First-principles data

Calculations on cubic TaRuSb in F4̄3m with DFT (r2SCAN) yield a Ru d-band centre (occupied states only) of -2.46 eV.